First-principles data

Task: estimate the HSE06@PBE result for trigonal Sn3S4Se2 [P3m1] (+1.2% biaxial strain parallel to (0001)).
Answer: calculated minimum direct energy gap 1.819 eV

Task: estimate the PBEsol result for BaSrHf2O6 [R3m] (on the lattice of BaSrTi2O6).
Answer: calculated minimum direct energy gap 3.771 eV

Task: estimate the HSE06 result for rutile magnesium fluoride.
Answer: calculated minimum direct energy gap 9.092 eV
When it is measured, the band gap is 12.0 eV.

Q: What does HSE06 give for orthorhombic AlBNP [Pmm2]?
A: The calculated minimum direct energy gap is 0.754 eV.